{"compound": "wurtzite AlN", "space_group": "P63mc", "system": "Zr on Al's site next to interstitial N, charge -1, spin 1/2, about C1 symmetry, nucleus: N with 2 Al at 1.78 to 1.89 Å and 1 Zr at 2.04 Å, part of the defect and with the most spin", "method": "HSE", "remark": "this charge is never the stable one", "¹⁴N A-tensor eigenvalue of smallest magnitude [MHz]": 5.52, "nitrogen-14 hyperfine interaction tensor eigenvalue with the middle absolute value [MHz]": 5.60, "A(¹⁴N) principal value (largest in magnitude) [MHz]": 68.9, "core-polarization contribution to the ¹⁴N isotropic hyperfine coupling constant [MHz]": -21.4}